DFT results

Si0.5Ge0.5(100), with OH on each dimer's Si and H on its Ge, on alternate sides of the row, etch step (*GeH)(*Si)2Si(OH) + HF(g) + HF(g) → (*GeH)(*Si)SiF(OH) + *SiH + HF(g) (HF breaking the Si-Si back bond, with a second HF as the proton's relay), at the Si that starts bonded to O at 1.66, Si at 2.35, Si at 2.36 and Ge at 2.47 Å, whose 2.35 Å bond breaks, 1.22 nm² cell
functional: r2SCAN+rVV10
remark: this method missed its lab check on barriers; one random arrangement of the alloy
activation barrier (from the adsorbed state): 1.42 eV
transition-state energy (relative to the separated reactants): -0.02 eV
reverse barrier (from the adsorbed products): 1.23 eV

PtAl in P213, substrate-free layer, 1.22 nm thick, parallel to the (100) plane, 10 atomic planes, top and bottom Al/Pt-terminated and truncated 0.92 Å above the next Al/Pt plane, ordered Cl adatoms on the top face at a coverage of 4.2 nm⁻², 300 K, in-plane transport along the less conducting <100> axis
functional: r²SCAN
remark: not checked against measurements
ballistic conductance per width (Fermi level shifted by -0.2 eV): 4.62 G₀/nm
ballistic conductance per width (Fermi level shifted by -0.1 eV): 3.43 G₀/nm
ballistic conductance per width (Fermi level shifted by +0.1 eV): 4.29 G₀/nm
ballistic conductance per width (Fermi level shifted by +0.2 eV): 4.43 G₀/nm

Al(C2H5)3Cl adsorbed on the (10-11) facet of Ni2Al3 with Al as the terminating layer
functional: optB88-vdW//rev-vdW-DF2
remark: the same calculation in rev-vdW-DF2 missed its lab check
formation energy (against Al(s), CH4(g), HCl(g) and H2(g)): 0.70 eV

tetragonal lead titanium oxide in P4mm, Cl_i defect
functional: r²SCAN
remark: the guest may have taken a host atom's site; this charge state isn't settled
Bader charge of the Cl atom (defect charge +3): -0.59 e

amorphous ternary oxide containing gallium and zinc in a mole ratio of 2 to 1, O atom (neighbours Ga at 1.83 Å (which has 4 O), Zn at 1.87 Å (3 O), Ga at 1.87 Å (5 O); 2.49 Å from the defect) at interstitial H (charge -1; as H on metal; nearest metals Ga at 1.6 Å, Zn at 1.9 Å, Ga at 3.0 Å, Ga at 3.3 Å and Ga at 3.6 Å)
functional: r²SCAN
remark: not checked against measurements; a learned potential made the glass; usually not the lowest form at this charge; includes a lasting rearrangement of the glass; without the cell's charged background, about 0.2 eV higher per unit of positive charge; with the core hole its sign may differ
initial-state O 1s binding-energy shift (relative to its element's mean in the defect-free film): -0.48 eV
initial-state O 1s binding-energy shift (relative to the same atom without the defect): -0.49 eV

V_O in a-In-La-O (In:La = 5:1), site-averaged
functional: HSE06 + transition-state theory with r2SCAN prefactors
remark: a learned potential made the glass; not checked against measurements; leaves out hops that are too fast for the theory, which lowers the mean
log10 of the lowest-barrier hop's rate per second (charge +2, the vacancy moves, at 100 °C): 7.3
log10 of the lowest-barrier hop's rate per second (charge +2, the vacancy moves, at 250 °C): 8.9

amorphous Ga-Zn oxide (Ga:Zn = 1:1), Zn atom (bonded to 4 O; 2.69 Å from the defect) at interstitial H (charge +1; as a hydroxyl; nearest metals Ga at 2.4 Å, Zn at 2.6 Å, Zn at 2.6 Å, Ga at 2.6 Å and Zn at 2.7 Å)
functional: r²SCAN
remark: such values missed their lab check; a learned potential made the glass
quadrupole coupling C_Q of ⁶⁷Zn: -13.3 MHz
field-gradient asymmetry η: 0.51

argutite (germanium oxide), Nb_Ge defect, Δμ_i = 0 for all elements, relative to the elemental phases
functional: HSE
remark: a hybrid suits this metal reservoir poorly; not checked against measurements
formation energy with Fermi level in mid gap: -3.12 eV
most stable charge with Fermi level in mid gap: 1 e
formation energy with Fermi level at valence band top (charge +1): -5.00 eV
formation energy with Fermi level at valence band top (charge 0): -2.12 eV

Cu(CH3C(O)CHC(CH2)O)(P(CH3)3) adsorbed on Al/Cu-terminated θ-CuAl2(101)
functional: rev-vdW-DF2
remark: this method missed its lab check; some starts fell apart, so it may be short-lived
formation energy (against Cu(s), CH4(g), H2O(g), PH3(g) and H2(g)): 4.40 eV

titanium disilicide (TiSi2) in Fddd, substrate-free layer, 0.87 nm thick, parallel to the (111) plane, a<b<c axis convention, 14 atomic layers, both sides ending in Si with the cut 0.28 Å above the next Si layer, ordered layer of adsorbed H (4.4 atoms/nm²) on the top surface, evaluated at 300 K for current along [1-10]
functional: RPBE on rescaled r2SCAN geometries
remark: not checked against measurements
ballistic conductance per width: 3.76 G₀/nm
ballistic conductance per cross-sectional area: 0.332 ×10¹⁵ S/m²
ratio to the bulk's ballistic conductance per area: 0.542
ratio to the bulk's conductivity (at the same constant relaxation time): 0.272

a-InGaZnO (In:Ga:Zn = 3:2:1), O atom (neighbours Ga at 1.90 Å (which has 5 O), Zn at 1.93 Å (4 O), Zn at 1.97 Å (5 O), In at 2.64 Å (5 O); 2.66 Å from the defect) at an O vacancy (charge +2; the missing O was bonded to 2 In, 1 Ga and 1 Zn; nearest metals In at 2.4 Å, In at 2.5 Å, Ga at 2.6 Å, Zn at 2.9 Å and Zn at 3.0 Å)
functional: r²SCAN
remark: not checked against measurements; a learned potential made the glass; without the cell's charged background, about 0.2 eV higher per unit of positive charge; with the core hole its sign may differ
initial-state O 1s binding-energy shift (relative to its element's mean in the defect-free film): 0.18 eV
initial-state O 1s binding-energy shift (relative to the same atom without the defect): 0.41 eV

platinum (Pt) in Fm-3m, step-edge kink (close-packed B step with triangular microfacets) on the (111) facet, unreconstructed kinked (13 15 7) surface with 8.0 Å terraces and a kink every 9.7 Å, mean over Pt sites with CN = 11 (r_cut = 3.32 Å)
functional: GGA-PBEsol
outward displacement from the bulk site (normal to the vicinal surface): 0.13 Å
mean change in its bond lengths from the bulk: 0.4 %
centre of its occupied d states (relative to the Fermi level): -3.12 eV